Calculated properties

HSE06 hybrid DFT gives Pd7In (Fm-3m) a B_0 of 166 GPa.
DFT (PBEsol) predicts that AuAgCu2 intermetallic (#123) has a B_0 of 156 GPa.
DFT (PBEsol) predicts that the yttrium indium aluminum nitride YIn2AlN4 (#25) has a B_0 of 136 GPa.
MACE-MPA-0 (machine-learned potential) gives Fe6BSi2 (#189) a B_0 of 188 GPa.
PET-OMat-S (machine-learned potential) predicts that the strontium silver silicide SrAgSi (#194) has a B_0 of 47 GPa.
DFT (PBEsol) gives Nb3Mn2Pd (P4/mmm) a B_0 of 219 GPa.
DFT (PBEsol) gives Al4P2AsSb (#160) a B_0 of 72 GPa.
PET-OMat-S (machine-learned potential) gives TiPtCu2 intermetallic (#123) a B_0 of 151 GPa.
PET-OMAD-S (machine-learned potential) gives Sc3CuAl3Ge2 (P-62m) a B_0 of 94 GPa.
DFT (PBEsol) predicts that SrLaCuIn (F-43m) has a B_0 of 44 GPa.
PET-OMAD-S (machine-learned potential) predicts that Cs2GeCl2I2 (#139) has a B_0 of 15 GPa.
PET-MAD-S 1.6 (machine-learned potential) gives the zirconium tungsten tin sulfide ZrWSn2S8 (#12) a B_0 of 38 GPa.
DFT (PBEsol) gives the hafnium molybdenum carbide HfMo2C3 (#164) a B_0 of 321 GPa.
DFT (PBEsol) gives WCu5 intermetallic (#65) a B_0 of 193 GPa.
HSE06 hybrid DFT predicts that the hafnium silicide HfSi7 (#225) has a B_0 of 109 GPa.
DFT (PBEsol) gives AlTlBi2 intermetallic (#122) a B_0 of 36 GPa.
DFT (PBEsol) gives Sn5SeTe4 (C2/m) a B_0 of 49 GPa.
PET-OMat-S (machine-learned potential) predicts that La3TlZn2 intermetallic (#164) has a B_0 of 41 GPa.
PET-OMAD-S (machine-learned potential) predicts that NbV2Mo3 intermetallic (#12) has a B_0 of 210 GPa.
DFT-LDA predicts that ScHgZnAl intermetallic (#216) has a B_0 of 95 GPa.
DFT (PBEsol) gives LaIr5Al2 intermetallic (#139) a B_0 of 217 GPa.
PET-MAD-S 1.6 (machine-learned potential) predicts that the lithium strontium antimonide Li4SrSb2 (#166) has a B_0 of 30 GPa.
DFT (PBEsol) gives the copper silicide Cu2Si (#189) a B_0 of 157 GPa.
MACE-MPA-0 (machine-learned potential) predicts that the silver copper bismuth antimonide Ag4Cu4BiSb3 (#215) has a B_0 of 68 GPa.